Computed values

Compound  Space group  System  Functional  Remark  Result
trigonal GaRh3Sc2  P-3m1, no. 164  (10-10) surface plane, 7.6 Å thick film  DFT-r2SCAN  -  mean NN distance 2.581 angstrom; film thickness (nucleus to nucleus) 6.439 angstrom; separation of the closest pair of atoms 2.517 angstrom
monoclinic Sc2Se3  P21/m, no. 11  (100) surface plane, 13.0 Å thick film  DFT-HSE06  -  mean NN distance 2.602 angstrom; film thickness (nucleus to nucleus) 13.24 angstrom; separation of the closest pair of atoms 2.486 angstrom
cubic InAuMg  F-43m, no. 216  (110) surface plane, 4.5 Å thick film  DFT-r2SCAN  -  mean NN distance 2.750 angstrom; film thickness (nucleus to nucleus) 2.629 angstrom; separation of the closest pair of atoms 2.722 angstrom
tetragonal Ni2RhSc3  P4/mmm, no. 123  (110) surface plane, 4.4 Å thick film  DFT-r2SCAN  -  mean NN distance 2.510 angstrom; film thickness (nucleus to nucleus) 2.370 angstrom; separation of the closest pair of atoms 2.480 angstrom
hexagonal Fe3W2P  P63/mmc, no. 194  (10-10) surface plane, 8.2 Å thick film  DFT-r2SCAN  -  mean NN distance 2.420 angstrom; film thickness (nucleus to nucleus) 7.060 angstrom; separation of the closest pair of atoms 2.264 angstrom
cubic SnFeMn2  F-43m, no. 216  (110) surface plane, 8.4 Å thick film  DFT-r2SCAN  -  mean NN distance 2.608 angstrom; film thickness (nucleus to nucleus) 8.025 angstrom; separation of the closest pair of atoms 2.571 angstrom
tetragonal Ga4Co5Mg  P4/mmm, no. 123  (101) surface plane, 11.2 Å thick film  DFT-r2SCAN  doubtful  mean NN distance 2.433 angstrom; film thickness (nucleus to nucleus) 10.74 angstrom; separation of the closest pair of atoms 2.339 angstrom
LaNi2Ga  R-3m  (10-10) surface, 12.0 Å film  DFT-r2SCAN  -  mean NN distance 2.482 angstrom; film thickness (nucleus to nucleus) 10.77 angstrom; separation of the closest pair of atoms 2.325 angstrom
monoclinic Pd2Ca5  C2/c, no. 15  (001) surface plane, 3.8 Å thick film  DFT-r2SCAN  -  mean NN distance 2.840 angstrom; film thickness (nucleus to nucleus) 3.499 angstrom; separation of the closest pair of atoms 2.795 angstrom
tetragonal AuMgBa2  P4/mmm, no. 123  (110) surface plane, 5.7 Å thick film  DFT-r2SCAN  -  mean NN distance 3.278 angstrom; film thickness (nucleus to nucleus) 3.177 angstrom; separation of the closest pair of atoms 3.230 angstrom
monoclinic ZrCu2SSeTe  C2/m, no. 12  (001) surface plane, 14.0 Å thick film  DFT-HSE06  -  mean NN distance 2.443 angstrom; film thickness (nucleus to nucleus) 12.88 angstrom; separation of the closest pair of atoms 2.361 angstrom
orthorhombic Al2Ti  Pmmn, no. 59  (100) surface plane, 7.7 Å thick film  DFT-r2SCAN  -  mean NN distance 2.742 angstrom; film thickness (nucleus to nucleus) 5.991 angstrom; separation of the closest pair of atoms 2.709 angstrom
rhombohedral SnInAg  R3m, no. 160  (11-20) surface plane, 5.0 Å thick film  DFT-r2SCAN  -  mean NN distance 2.814 angstrom; film thickness (nucleus to nucleus) 3.675 angstrom; separation of the closest pair of atoms 2.755 angstrom
orthorhombic Nb2ScB4  Immm, no. 71  (100) surface plane, 7.8 Å thick film  DFT-r2SCAN  -  mean NN distance 2.043 angstrom; film thickness (nucleus to nucleus) 6.533 angstrom; separation of the closest pair of atoms 1.743 angstrom
rhombohedral Pd2PtTe6  R-3, no. 148  (10-11) surface plane, 11.3 Å thick film  DFT-r2SCAN  -  mean NN distance 2.631 angstrom; film thickness (nucleus to nucleus) 10.01 angstrom; separation of the closest pair of atoms 2.586 angstrom
orthorhombic Ru2WNbTa2  Cmmm, no. 65  (100) surface plane, 8.9 Å thick film  DFT-r2SCAN  -  mean NN distance 2.677 angstrom; film thickness (nucleus to nucleus) 6.763 angstrom; separation of the closest pair of atoms 2.576 angstrom
PtCo2Rh  -  slab cut parallel to the (100) plane, t ≈ 7 Å, outermost Co atoms replaced with Ru  DFT-PBEsol  -  mean NN distance 2.550 angstrom; vertical distance between the top and bottom atoms 5.613 angstrom; minimum distance d_min from a substitution site to any atom in the rest of the slab 2.573 angstrom
tetragonal MgCa5  P4/mmm, no. 123  (110) surface plane, 8.4 Å thick film  DFT-r2SCAN  -  mean NN distance 3.602 angstrom; film thickness (nucleus to nucleus) 5.528 angstrom; separation of the closest pair of atoms 3.334 angstrom
monoclinic Al2InPd8  C2/m, no. 12  (100) surface plane, 6.4 Å thick film  DFT-r2SCAN  -  mean NN distance 2.535 angstrom; film thickness (nucleus to nucleus) 5.002 angstrom; separation of the closest pair of atoms 2.405 angstrom
orthorhombic CoVGe  Pnma, no. 62  (010) surface plane, 7.3 Å thick film  DFT-r2SCAN  -  mean NN distance 2.266 angstrom; film thickness (nucleus to nucleus) 6.215 angstrom; separation of the closest pair of atoms 2.144 angstrom
tetragonal Au2MgCa  P4/mmm, no. 123  (110) surface plane, 4.8 Å thick film  DFT-r2SCAN  -  mean NN distance 2.819 angstrom; film thickness (nucleus to nucleus) 2.749 angstrom; separation of the closest pair of atoms 2.743 angstrom
monoclinic Sn2VS2Se4  Cm, no. 8  2D form, 2-layer  rVV10  -  mean NN distance 2.562 angstrom; vertical distance between the top and bottom atoms 9.571 angstrom; average interlayer spacing 5.938 angstrom
tetragonal Al2Zn2Ce  I4/mmm, no. 139  (100) surface plane, 6.2 Å thick film  DFT-PBEsol  doubtful  mean NN distance 2.632 angstrom; film thickness (nucleus to nucleus) 4.290 angstrom; separation of the closest pair of atoms 2.387 angstrom
orthorhombic MoHfGe  Pnma, no. 62  (001) surface plane, 16.5 Å thick film  DFT-r2SCAN  -  mean NN distance 2.626 angstrom; film thickness (nucleus to nucleus) 14.96 angstrom; separation of the closest pair of atoms 2.540 angstrom
tetragonal Ir2LaGeSi  I4mm, no. 107  (100) surface plane, 12.4 Å thick film  DFT-r2SCAN  -  mean NN distance 2.507 angstrom; film thickness (nucleus to nucleus) 11.06 angstrom; separation of the closest pair of atoms 2.270 angstrom
orthorhombic GaFe2Mn  Immm, no. 71  (010) surface plane, 8.0 Å thick film  DFT-PBEsol  -  mean NN distance 2.411 angstrom; film thickness (nucleus to nucleus) 6.467 angstrom; separation of the closest pair of atoms 2.345 angstrom
trigonal Pt3GeBi5  P31m, no. 157  (10-10) surface plane, 17.1 Å thick film  DFT-r2SCAN  -  mean NN distance 2.625 angstrom; film thickness (nucleus to nucleus) 15.45 angstrom; separation of the closest pair of atoms 2.421 angstrom
orthorhombic Mo6W5V  Immm, no. 71  (001) surface plane, 6.6 Å thick film  DFT-r2SCAN  -  mean NN distance 2.656 angstrom; film thickness (nucleus to nucleus) 4.345 angstrom; separation of the closest pair of atoms 2.626 angstrom
monoclinic Hf5CN4  C2/m, no. 12  (110) surface plane, 6.0 Å thick film  DFT-r2SCAN  -  mean NN distance 2.086 angstrom; film thickness (nucleus to nucleus) 5.112 angstrom; separation of the closest pair of atoms 1.997 angstrom
hexagonal SnMn3  P63/mmc, no. 194  (0001) surface plane, 4.2 Å thick film  DFT-PBEsol  -  mean NN distance 2.507 angstrom; film thickness (nucleus to nucleus) 3.008 angstrom; separation of the closest pair of atoms 2.427 angstrom
monoclinic Pt2ZrSe5Te  Cm, no. 8  2D form, 3-layer  HSE06+D3  -  mean NN distance 2.530 angstrom; vertical distance between the top and bottom atoms 15.69 angstrom; average interlayer spacing 6.260 angstrom
W5As4  -  slab cut parallel to the (110) plane, t ≈ 14 Å, outermost As atoms replaced with Sb  DFT-PBEsol  -  mean NN distance 2.548 angstrom; vertical distance between the top and bottom atoms 12.51 angstrom; minimum distance d_min from a substitution site to any atom in the rest of the slab 2.825 angstrom